Computed values

| formula | space group | functional | E_mix (ref. Mg₂PbS₃ and Mg₂PbSe₃, both P3̄m1) [meV/atom] |
|---|---|---|---|
| Mg4Pb2Se5S | C2/m | PBE0+SOC | 2.137 |